Calculated properties

When an O atom (in C4H10AlO3; bonded to O and C) of the adsorbed product of the step O-AlEt2* + O3 → O-AlEt(OOOEt)* (earlier: AlEt3 monomer binds at O-H and loses Et as C2H6) on SiO₂(101) (α-cristobalite, single SiOH: 4.9 nm⁻²) (adsorbed at a surface density of 0.61 × 10¹⁴ per cm²) is calculated with HSE06 ΔSCF on r²SCAN+rVV10 geometries (remark: its lab check passed, but had no case like this; the product may have lower forms), the O 1s binding energy (referenced to the vacuum level of the adsorbate-free surface, calibrated to one measured line) is 538.84 eV and the EB(O 1s) − EB(substrate O 1s) is 0.89 eV.